Calculated properties

MACE-MPA-0 (machine-learned potential) run on PdSi2Y (R-3m) finished: wavenumber of the lowest-lying optical phonon at the Brillouin zone centre (negative if imaginary) = 127.1 1/cm
PBEsol run on As3Ga3InSb (P3m1) finished: formation energy from the elements = -0.2 eV per atom
PBEsol run on Ca6Se8Zr (Fm-3m), +1.2% biaxial strain in the (111) plane finished: wavenumber of the lowest-lying optical phonon at the Brillouin zone centre (negative if imaginary) = 72.11 1/cm, average high-frequency dielectric constant = 6.165, directionally averaged long-wavelength refractive index = 2.483
r2SCAN run on TaGa2Al (I-4m2) finished: mass per unit volume = 9.282 g/cc, mean NN distance = 2.682 Å, a = 3.792 Å, cell parameter along the c axis = 8.641 Å, average nearest-neighbor distance at the 12-coordinate Ta site = 2.810 Å